Ta5Fe [P4/mmm]
functional: TM
DOS near EF (about ±0.2 eV): 0.847 states/eV per atom
degree of spin polarisation around EF: 5.49 %
largest local magnetic moment (spin contribution): 1.104 μB

MnFeZn4 [No. 123], under uniaxial strain of +0.8% in the [100] direction
functional: vdW-DF
DOS near EF (about ±0.2 eV): 0.546 states/eV per atom
degree of spin polarisation around EF: -28.89 %
largest local magnetic moment (spin contribution): 3.083 μB

epsilon1-Cu3Ge [Pmmn], -1.5% biaxial strain in the (001) plane
functional: DFT-LDA
DOS near EF (about ±0.2 eV): 0.282 states/eV per atom

YScZn2Ga2 [No. 164]
functional: r²SCAN
DOS near EF (about ±0.2 eV): 0.456 states/eV per atom
direction-averaged ωp: 3.968 eV
Drude ħω_p (ab-plane component): 4.581 eV
c-axis Drude plasma frequency: 2.294 eV
mean ρ0 × λ over crystal directions: 17.63 10⁻¹⁶ Ω m²
ρ0λ within the basal plane: 14.29 10⁻¹⁶ Ω m²

Ba2AgAu4As3 [No. 115]
functional: rSCAN
DOS near EF (about ±0.2 eV): 0.295 states/eV per atom

Ti2Cr [No. 63]
functional: DFT-LDA
DOS near EF (about ±0.2 eV): 1.427 states/eV per atom

Ba2ZnAl [No. 160]
functional: r²SCAN
DOS near EF (about ±0.2 eV): 1.033 states/eV per atom
Fermi-surface average of vF: 2.440 10⁵ m/s
direction-averaged ωp: 2.537 eV
Drude ħω_p (ab-plane component): 2.858 eV
mean ρ0 × λ over crystal directions: 25.57 10⁻¹⁶ Ω m²
ρ0λ within the basal plane: 21.02 10⁻¹⁶ Ω m²

Sc2InC [R-3m]
functional: TM
DOS near EF (about ±0.2 eV): 0.448 states/eV per atom
Fermi-surface average of vF: 3.716 10⁵ m/s

Ti4Ni3 [No. 191]
functional: HSEsol+SOC
DOS near EF (about ±0.2 eV): 0.640 states/eV per atom

La4PdAg3 [P4/mmm]
functional: AM05
DOS near EF (about ±0.2 eV): 1.105 states/eV per atom

Ta2Nb2VN5 [P-6m2]
functional: GGA-PBEsol
DOS near EF (about ±0.2 eV): 0.110 states/eV per atom
VRH shear modulus G: 239.8 GPa
Hill-averaged Young's modulus: 584.5 GPa
C11: 627.8 GPa
C12: 213.3 GPa
C13: 150.6 GPa

LiMoOsIn [F-43m]
functional: GGA-PBEsol
DOS near EF (about ±0.2 eV): 0.142 states/eV per atom
VRH shear modulus G: 60.06 GPa
Hill-averaged Young's modulus: 162.7 GPa
C11: 247.6 GPa
C12: 156.2 GPa
C44: 72.14 GPa

Sc2N [No. 164], at the lattice parameters of Sc2O
functional: GGA-PBEsol
DOS near EF (about ±0.2 eV): 0.930 states/eV per atom
Fermi-surface average of vF: 2.463 10⁵ m/s

Be2Pb3S3Se2 [R-3m]
functional: HSE
DOS near EF (about ±0.2 eV): 0.053 states/eV per atom

Al2Ir [No. 12], at the lattice parameters of Al2Cu
functional: r²SCAN
DOS near EF (about ±0.2 eV): 0.346 states/eV per atom
direction-averaged ωp: 4.902 eV
mean ρ0 × λ over crystal directions: 13.52 10⁻¹⁶ Ω m²

YLu3Sb2S2 [No. 8]
functional: HSE
DOS near EF (about ±0.2 eV): 0.327 states/eV per atom

TiV2MoN4 [No. 156]
functional: r²SCAN
DOS near EF (about ±0.2 eV): 0.520 states/eV per atom
VRH shear modulus G: 224.1 GPa
Hill-averaged Young's modulus: 549.6 GPa
C11: 571.1 GPa
C12: 195.7 GPa
C13: 173.8 GPa

MoSi2-type Au2Al [I4/mmm], -0.5% biaxial strain in the (001) plane
functional: PBEsol+SOC
DOS near EF (about ±0.2 eV): 0.239 states/eV per atom
Fermi-surface average of vF: 11.11 10⁵ m/s
strain energy: 0.397 meV atom⁻¹
mean in-plane normal stress in the tension-positive convention: -0.754 GPa

WMoPt2 [No. 47]
functional: r²SCAN
DOS near EF (about ±0.2 eV): 0.746 states/eV per atom
Fermi-surface average of vF: 3.856 10⁵ m/s
direction-averaged ωp: 5.969 eV
mean ρ0 × λ over crystal directions: 8.209 10⁻¹⁶ Ω m²

Ti4ZnCoN2 [Amm2], -1.2% biaxial strain in the (010) plane
functional: BEEF-vdW
DOS near EF (about ±0.2 eV): 0.593 states/eV per atom

MnZnGe [No. 129]
functional: DFT-LDA
remark: not the ground state
DOS near EF (about ±0.2 eV): 0.663 states/eV per atom
degree of spin polarisation around EF: -23.71 %
largest local magnetic moment (spin contribution): 2.128 μB

MgCo2B2 [No. 139]
functional: HISS+SOC
DOS near EF (about ±0.2 eV): 0.132 states/eV per atom

InMnVBr6 [No. 149]
functional: optB86b-vdW
DOS near EF (about ±0.2 eV): 0.581 states/eV per atom
degree of spin polarisation around EF: 97.48 %
largest local magnetic moment (spin contribution): 4.306 μB

ScAu4 [No. 87], under uniaxial strain of +0.8% in the [110] direction
functional: DFT-LDA
DOS near EF (about ±0.2 eV): 0.287 states/eV per atom